Computed values

lanthanum cuprate [Cmce, #64], lithium at the copper position (LiCu), on 1 of 4 sublattice sites; PBE; average DOS within approximately ±0.4 eV of the Fermi level: 0.120 states/eV per atom